Relaxed structures from a DFT study of the reaction Ru(CH2CHCH2)2(cod)* → Ru(CH2CHCH2)(CH2CHCH)(cod)* + H* on Ru(0001) precovered with 10.1 H per nm²

They can include metastable forms and reference structures, such as a clean host or a free molecule. Learned potentials proposed many of the starting structures, and made any amorphous part.

A slab (H16Ru100), relaxed in rev-vdW-DF2 with the first 50 atoms held:
116
Lattice="13.5531 0 0 -6.7765 11.7373 0 0 0 27.5" pbc="T T F"
Ru 0 1.565 6
Ru 2.711 1.565 6
Ru 5.421 1.565 6
Ru 8.132 1.565 6
Ru 10.842 1.565 6
Ru -1.355 3.912 6
Ru 1.355 3.912 6
Ru 4.066 3.912 6
Ru 6.777 3.912 6
Ru 9.487 3.912 6
Ru -2.711 6.26 6
Ru 0 6.26 6
Ru 2.711 6.26 6
Ru 5.421 6.26 6
Ru 8.132 6.26 6
Ru -4.066 8.607 6
Ru -1.355 8.607 6
Ru 1.355 8.607 6
Ru 4.066 8.607 6
Ru 6.776 8.607 6
Ru -5.421 10.955 6
Ru -2.711 10.955 6
Ru 0 10.955 6
Ru 2.711 10.955 6
Ru 5.421 10.955 6
Ru 1.355 0.782 8.138
Ru 4.066 0.782 8.138
Ru 6.777 0.782 8.138
Ru 9.487 0.782 8.138
Ru 12.198 0.782 8.138
Ru 0 3.13 8.138
Ru 2.711 3.13 8.138
Ru 5.421 3.13 8.138
Ru 8.132 3.13 8.138
Ru 10.843 3.13 8.138
Ru -1.355 5.477 8.138
Ru 1.355 5.477 8.138
Ru 4.066 5.477 8.138
Ru 6.777 5.477 8.138
Ru 9.487 5.477 8.138
Ru -2.711 7.825 8.138
Ru 0 7.825 8.138
Ru 2.711 7.825 8.138
Ru 5.421 7.825 8.138
Ru 8.132 7.825 8.138
Ru -4.066 10.172 8.138
Ru -1.355 10.172 8.138
Ru 1.355 10.172 8.138
Ru 4.066 10.172 8.138
Ru 6.777 10.172 8.138
Ru 0.002 1.564 10.271
Ru 2.715 1.562 10.269
Ru 5.425 1.562 10.256
Ru 8.129 1.565 10.26
Ru 10.842 1.566 10.27
Ru -1.356 3.912 10.27
Ru 1.357 3.912 10.27
Ru 4.069 3.91 10.268
Ru 6.777 3.912 10.252
Ru 9.485 3.914 10.273
Ru -2.712 6.262 10.26
Ru 0 6.261 10.257
Ru 2.712 6.263 10.265
Ru 5.42 6.261 10.259
Ru 8.132 6.259 10.252
Ru -4.062 8.605 10.256
Ru -1.354 8.607 10.269
Ru 1.35 8.61 10.261
Ru 4.064 8.605 10.265
Ru 6.78 8.606 10.268
Ru -5.417 10.952 10.269
Ru -2.704 10.951 10.257
Ru 0.001 10.954 10.269
Ru 2.71 10.954 10.257
Ru 5.423 10.954 10.27
Ru 6.776 0.771 12.328
Ru -2.701 7.831 12.328
Ru 0.002 7.834 12.325
Ru 2.671 7.848 12.346
Ru -1.337 10.162 12.328
Ru 1.348 10.166 12.325
Ru 1.363 0.778 12.393
Ru 4.102 0.763 12.362
Ru 9.454 0.764 12.361
Ru 12.195 0.781 12.393
Ru 0 3.133 12.393
Ru 2.71 3.127 12.393
Ru 5.443 3.1 12.364
Ru 8.113 3.097 12.365
Ru 10.844 3.129 12.391
Ru -1.356 5.515 12.361
Ru 1.344 5.506 12.363
Ru 4.046 5.487 12.392
Ru 6.793 5.468 12.382
Ru 9.507 5.51 12.365
Ru 5.402 7.837 12.392
Ru 8.169 7.821 12.364
Ru -4.031 10.151 12.362
Ru 4.035 10.168 12.363
Ru 6.779 10.174 12.393
H 4.112 2.323 13.421
H 9.436 2.323 13.424
H 1.363 2.35 13.437
H 12.192 2.351 13.439
H 2.71 4.718 13.426
H 5.44 4.689 13.4
H 8.117 4.704 13.407
H -2.715 4.751 13.424
H -0.006 4.754 13.422
H 6.792 7.029 13.4
H 4.043 7.055 13.421
H -5.377 9.363 13.421
H 5.401 9.379 13.426
H -4.012 11.706 13.415
H 4.012 11.713 13.422
H 6.778 11.729 13.437
